{"formula": "SnF4(001)", "case": "reaction SnCl* + 3 F* → Sn vacancy + SnF3Cl(g) at a top Sn atom (originally bonded to 6 F), 1.65 nm² cell", "xc": "rev-vdW-DF2//r2SCAN+rVV10", "remark": "not checked against measurements", "etch product desorption energy [eV]": 3.19}